First-principles data

With DFT-HSE06, we obtain for interstitial Ni in monoclinic HfO2 [P21/c] (charge +1, spin 1/2, about Ci symmetry, nucleus: Hf with 7 O at 2.08 to 2.24 Å and 1 Ni at 2.48 Å, 2.48 Å from the atom with the most spin, mean of 2 alike) (remark: hardly checked against measurements for such a metal; the isotropic part lacks core polarization) an isotropic ¹⁷⁷Hf hyperfine coupling a of -8.81 MHz and an axial ¹⁷⁷Hf hyperfine coupling b (A∥ = a + 2b) of -0.68 MHz.